gallium vanadate (C2/m), electron trapped by its own lattice distortion
functional: r2SCAN
trapping energy: 0.50 eV
level below conduction band: 1.23 eV
distortion energy: 0.73 eV
hopping barrier: 0.17 eV